First-principles data

- interstitial H in the subsurface of Si-terminated tetragonal WSi2(112), least tightly bound of 8 adsorbed H per cell (9.7 per nm²), incorporated at its most favorable site 2.15 to 4.3 Å into the slab, with the others kept on the surface: rev-vdW-DF2 maximal host-lattice displacement u_max produced jointly by all H atoms in the cell 0.36 Å, energy cost of the host-lattice distortion caused by all H atoms in the cell together 0.62 eV
- CHf2Pb MAX phase: HSE06 (remark: not checked against measurements) specific Sharvin conductance, (0001) plane 0.262 ×10¹⁵ S/m², specific Sharvin conductance, (10-10) plane 0.664 ×10¹⁵ S/m², specific Sharvin conductance, (11-20) plane 0.668 ×10¹⁵ S/m², specific Sharvin conductance, (10-11) plane 0.657 ×10¹⁵ S/m², average Sharvin conductance per unit area over all plane orientations 0.566 ×10¹⁵ S/m²
- adsorbed layer of OH on Si-terminated TaSi2(10-12), A = 1.53 nm²: r2SCAN+rVV10//rev-vdW-DF2 (remark: not checked against measurements; the surface itself rearranges; may be far too high, as forms that rebuild the surface were set aside) average formation energy per adsorbed species at 13.8 per square nanometre, relative to H2O and H2 in the gas phase -1.12 eV, average formation energy per adsorbed species at 17.7 per square nanometre, relative to H2O and H2 in the gas phase -1.02 eV
- Mg and Zr co-doped wurtzite Al0.75Sc0.25N (4.17% and 4.17% of cation sites, respectively), relaxed lattice parameters and positions (zero stress), one Al32Sc12Zr2Mg2N48 SQS, no configurational averaging: PBEsol (remark: the same calculation in r2SCAN+rVV10 missed its lab check) basal-plane high-frequency permittivity ε∞,11, 3 ∥ c 5.39, high-frequency dielectric constant parallel to the c axis 5.70
- α-cristobalite SiO2(101) with NH2 at an areal density of 4.9 × 10¹⁴ cm⁻², reaction N-H* + SiH3(NiPr2) → N-SiH3* + HNiPr2 (first ligand exchange), simulation cell of area 1.63 nm²: HSE06-D3(BJ)//r2SCAN+rVV10 with a ωB97M-V cluster correction (remark: r2SCAN+rVV10 missed its lab check on barriers; the surface is metastable, as it has a lower form) activation energy Ea measured from the adsorbed state 1.42 eV, ΔE‡ relative to separated reactants 0.73 eV, reverse barrier from the adsorbed products 1.39 eV, overall activation energy (maximum energy increase from any state to any later state, including desorption) 1.42 eV
- the aqueous cleavage of the Si-C bond of Si(CH2SiH3)2F-CH2SiH3 (a cluster model of SiC or SiCO) by HF2⁻, 3 further explicit waters, etchant at 1 mol/L, direct path with no adduct: B3LYP-D4/C-PCM (remark: this method missed its lab check; B3LYP-D4 and ωB97M-V disagree, so the saddle may be misplaced) G(top) − G(bottom) at 25 °C for the two points that set the ωB97M-V barrier 185.3 kJ/mol
- gas-phase reaction Al(CH3CH(CH2)CH3)2I → Al(CH3CH(CH2)CH3)2 + I: CCSD(T)//PBE0-D3(BJ) (remark: not checked against measurements) reaction enthalpy ΔrH at T = 298 K 368.3 kJ/mol
- W-doped InGaZnO4 (R3m, 11.1% of In sites substituted, 1.4×10²¹ cm⁻³), layered Ga/Zn ordering, periodically repeated neutral impurities of Cs symmetry, r2SCAN lattice of the pure host crystal, spin-orbit coupling not included: HSE06 on r2SCAN geometries (remark: not checked against measurements; dopant states pin the Fermi level, so the carrier count is an estimate) dopant-induced VB edge shift (host-core reference) -0.024 eV, spectral weight retained by the valence band edge 99 %, tungsten character of the valence band edge 0.1 %, VBM spin splitting (minority − majority) 0.005 eV, conduction-band shift ΔEc relative to the undoped crystal, aligned at the host cores 0.012 eV, unfolded weight at the conduction band edge Ec 75 %
- Si-I, Zn_Si–As_Si, charge 0, spin 1/2, about Cs symmetry, nucleus: Si with 1 Zn at 2.34 Å and 3 Si at 2.34 Å, 3.96 Å from the atom with the most spin: PBEsol on HSE06 geometries net unpaired spin inside the atomic Voronoi polyhedron 0.010 electrons
- one vanadium atom on an unsupported 1T-phase ZrS2 monolayer with one sulfur vacancy on the upper side, relaxed adsorption geometry, approach from above: r2SCAN+rVV10 Bader effective charge of V, positive for electron loss 0.72 e, d_min(V–S) 2.35 Å, d_min(V–Zr) 3.08 Å
- Ru(0001) (clean surface), reaction Ta(NMe2)5 → C10H29N5Ta* + H* (by C-H scission; Ta(NMe2)5 = pentakis(dimethylamido)tantalum) at a full inhibitor layer of acetic acid (bound by AcOH → C2H3O2* + ½ H2; 7.6 per nm²), less one molecule per cell,, supercell area of 1.57 nm²: r2SCAN+rVV10 (remark: not checked against measurements) apparent barrier (transition state vs. separated reactants) 1.26 eV, activation barrier relative to the adsorbed state 1.87 eV, change in transition-state energy due to the inhibitor (inhibited − uninhibited, most favorable site on each) 3.40 eV
- SiF3CH3(a) → CH3(a) + SiF3(a) on the (110) face of CsCl-prototype RuSi terminated by both Ru and Si: rev-vdW-DF2 (remark: DFT didn't follow the whole path) r(C···Si) of the scissile bond in the transition structure 1.95 Å, modulus of the imaginary harmonic frequency of the transition structure on a rigid slab 119 cm-1, total net Bader charge of the adsorbed species in the TS geometry -0.19 e, zero-point vibrational energy correction to the forward reaction barrier -0.03 eV
- interstitial Ru in amorphous ZrO2, charge q = +2, EF − E_VBM = Eg/2, mean of the per-cell minimum-energy sites: PBEsol on r2SCAN geometries (remark: not checked against measurements; a learned potential made the glass) solution energy with bulk ruthenium as the reference state 1.88 eV, insertion energy relative to an isolated Ru atom -5.88 eV
- monoclinic Ga2O3, N_O–N_O, charge -1, spin 1/2, on the O site with 3 Ga at a mean 1.87 Å and the O site with 3 Ga at a mean 1.87 Å, about C2h symmetry, nucleus: O with 3 Ga at 1.84 to 1.95 Å, 3.15 Å from the atom with the most spin, mean of 2 alike: DD-PBE0 on HSE06 geometries (remark: this charge is never the stable one) ¹⁷O A_iso -1.66 MHz, axial component of the ¹⁷O hyperfine tensor, (A∥ − A_iso)/2 -1.51 MHz, CQ(¹⁷O) 6.60 MHz, net unpaired spin inside the atomic Voronoi polyhedron 0.009 electrons
- amorphous InGaZnO4 (cooled at 3 K/ps), mean spectrum of 8 random O atoms, defect-free, quenched sample 3, 1 eV broadening, energy scale calibrated to ZnO's measured peak: LAK with a full core hole on r2SCAN geometries (remark: such values missed their lab check; a learned potential made the glass) oxygen K-edge XAS onset (0.25 Mb cross-section threshold) 532.17 eV, O K-edge XAS centroid (528–548 eV) 538.62 eV, O K-edge NEXAFS peak energy (sole peak) 534.6 eV
- the aqueous equilibrium C2H4O3 ⇌ C2H3O3⁻ + H⁺, ligand, in any protonation state: glycolate: ωB97M-V/SMD//B3LYP-D4 with 12 explicit outer waters (remark: the method's mean absolute error on like measurements is 1.1 log units) pK_a at 25 °C 3.2, ΔG°_rxn(25 °C) 18.2 kJ/mol
- amorphous In-Zn mixed oxide with a molar In-to-Zn ratio of 1:3, Zn atom (bonded to 4 O; 3.83 Å from the defect) at interstitial H (charge +1; as a hydroxyl; nearest metals Zn at 2.3 Å, Zn at 2.3 Å, Zn at 2.5 Å, Zn at 2.5 Å and In at 2.6 Å): HSE06 on r2SCAN geometries (remark: such values missed their lab check; a learned potential made the glass) ⁶⁷Zn NQCC (C_Q) 18.2 MHz
- gaseous GeF, name: fluorogermylidyne radical: binary-encounter-Bethe (BEB) theory on Hartree-Fock orbitals with an ωB97M-V threshold (remark: not checked against measurements) σ_ion (total, electron impact, 8 eV) 0.0957 Å², σ_ion (total, electron impact, 10 eV) 0.499 Å², σ_ion (total, electron impact, 12 eV) 0.840 Å², σ_ion (total, electron impact, 15 eV) 1.35 Å², σ_ion (total, electron impact, 20 eV) 2.21 Å², σ_ion (total, electron impact, 30 eV) 3.45 Å²
- zinc blende GaN with Yb on 4.17% of the cation sites, stress-free, one quasi-random Ga46Yb2N48 cell: r2SCAN+rVV10 (remark: the same calculation in HSE06 missed its lab check; 4f levels left out) calculated energy gap (counting any defect levels) 2.23 eV
- reaction Mo((CH3)3CN)2(N(CH3)2)2(g) + 2/3 Si3H8(g) → MoSi2(s) + (CH3)3CNH2(g) + CH3C(CH2)CH3(g) + 2 CH3NCH2(g) + 19/6 H2(g) + 1/2 N2(g): optB88-vdW//rev-vdW-DF2 (remark: this method missed its lab check, putting depositions too far uphill) electronic contribution to the reaction energy 1.11 eV, reaction free energy at 200 °C with each gas at 1 bar -3.08 eV, reaction free energy at 300 °C with each gas at 1 bar -3.86 eV, reaction free energy at 400 °C with each gas at 1 bar -4.64 eV
- amorphous Ga-Zn mixed oxide with a molar Ga-to-Zn ratio of 2:1, O atom (bonded to 2 Ga and 1 Zn at 1.85 to 2.01 Å), pristine, quenched model 2: HSE06 on r2SCAN geometries (remark: such values missed their lab check; a learned potential made the glass) ¹⁷O NMR quadrupolar coupling parameter C_Q 4.95 MHz
- aqueous oxidation of the Si-Si bond of SiH3-SiH3 (a cluster model of silicon) by H2O2 with NH3, 3 further explicit waters, etchant at 1 mol/L, its parts already together, an alternative to the lowest path found, multistep oxidation: ωB97M-V/C-PCM//B3LYP-D4 (remark: this method missed its lab check) Gibbs energy of activation at 25 °C taken as the largest increase from the reactants or any preceding minimum 92.7 kJ/mol
- beta-N4Si3, N_i center, charge 0, spin 1/2, about Cs symmetry, nucleus: Si with 4 N at 1.68 to 1.71 Å, 1.68 Å from the atom with the most spin: PBEsol on HSE06 geometries net unpaired spin inside the atomic Voronoi polyhedron 0.029 electrons
- (100)-oriented HfF4 surface, reaction Hf* + 4 F* + PEt3(g) → Hf vacancy + HfF4(PEt3)(g) at a top Hf atom (originally bonded to 6 F), cell area 1.52 nm²: RPBE//r2SCAN+rVV10 (remark: not checked against measurements) ΔE_rxn per atom removed (overall reaction) 0.24 eV
- amorphous In-Ga mixed oxide with a molar In-to-Ga ratio of 3:1, O atom (bonded to 3 In; 2.88 Å from the defect) at an O vacancy (charge 0; the missing O was bonded to 3 In; nearest metals In at 1.7 Å, In at 2.0 Å, In at 2.1 Å, In at 3.7 Å and In at 3.7 Å): LAK on r2SCAN geometries (remark: such values missed their lab check; a learned potential made the glass; the structure isn't a minimum in HSE06; it may ionize in a larger cell) ¹⁷O NMR quadrupolar coupling parameter C_Q 5.71 MHz
- C5Y4 (Pbam), r²SCAN geometry, c < a < b setting: LAK ρλ along the a axis at constant λ 26.4 ×10⁻¹⁶ Ω m², (ρ₀λ)_b, constant mean free path 23.6 ×10⁻¹⁶ Ω m², product of bulk resistivity and electron mean free path for current along c, with constant mean free path 16.3 ×10⁻¹⁶ Ω m², resistivity scaling figure of merit ρλ (constant-λ approximation, from orientation-averaged σ) 21.2 ×10⁻¹⁶ Ω m²
- AlCl3 adsorption complex on fully NH-terminated TiN(111), the NH sitting in the following N layer positions, not dissociated, surface concentration 1.08E14 cm-2: rev-vdW-DF2 (remark: not checked against measurements; an idealized termination; counts from the monomer, though the vapour can be largely dimers; a bond of the surface opens) E_ads (negative for stable adsorption) -2.15 eV
- diamond-cubic Ge (Fd-3m), C on Ge's site next to interstitial F, at the measured lattice, charge -1, atom: Ge with 1 F at 2.11 Å, 1 C at 2.13 Å and 3 Ge at 2.51 to 2.55 Å, 2.1 Å from the defect: r2SCAN ΔSCF (remark: such values missed their lab check; one k-point can split like atoms by about 0.3 eV) Ge 2p binding energy shift with respect to the pristine bulk 0.13 eV, initial-state contribution to the Ge 2p core-level shift relative to the perfect crystal -0.01 eV, screening contribution to the Ge 2p binding-energy shift with respect to the pristine crystal 0.14 eV
- BPSG dielectric containing three boron and two phosphorus atoms per 14 silicon atoms (represented by Si28B6P4O75), reaction Si-O + H2O → Si-OH + H-O of one molecule with one Si-O bond, one site chosen for a low-lying TS, d(Si–O) = 1.62 Å, ∠Si–O–Si = 144°, 4 O on the attacked Si, 2 Si on the leaving O: r2SCAN+rVV10 (remark: barely checked against measurements; the glass is a bond-switching model; probably about 0.2 eV too low, to judge by coupled cluster on molecules) E(TS) − E(free molecule) − E(empty glass) 0.41 eV, ΔE‡ relative to the molecule's lowest minimum beside the bond 0.89 eV
- adsorbate-free Cu(111) surface, ordered monolayer of the phosphonic acid C10H6F17O3P (R-PO(OH)2 → RPO3* + H2, R = 1H,1H,2H,2H-perfluorodecyl), 1-molecule cell, 3.04 molecules/nm²: optB88-vdW on rev-vdW-DF2 geometries (remark: this kind of calculation missed its lab check; such changes were mostly too negative; noisy by about 0.05 eV) work function shift relative to the uncoated surface 1.29 eV
- HOPO2OH + H⁺ + 2e⁻ channel in the electron ionization of gas-phase H3PO4, parent molecule: phosphoric acid: r2SCAN-D4//ωB97X-D3(BJ) (remark: not checked against measurements) reaction threshold energy from thermochemistry at 0 K 18.00 eV
- the reaction SiHOH* → SiOH* + H* on W(110): optB88-vdW//rev-vdW-DF2 (remark: the same calculation in rev-vdW-DF2 missed its lab check) activation energy from the adsorbed reactant 0.05 eV